Sc6TaNbO14 (C2) was studied in PBEsol0 (remark: doubtful: it includes the strain energy of another functional's geometry), where its energy of mixing from Sc3TaO7 and Sc3NbO7 in the C2221 structure equals -0.184 meV/atom.